Computed values

[DFT (r2SCAN)] N dangling bond (backed by two Si) near the interface of Si3N4 on GaN(1-100), 3.4 Å into the amorphous Si3N4 from interface 2 (remark: one site in one model; the same calculation in HSE06 missed its lab check): Fermi level position above the GaN VBM where the stable charge state changes between +1 and 0 = 1.27 eV